Simulation summary

Crystal	Symmetry	Case	Theory	Electronic density of states near the Fermi level (within about 0.2 eV) [states/eV per atom]
VRuNiGa	I-4m2	(100) surface, 5.7 Å film	r2SCAN+rVV10	0.817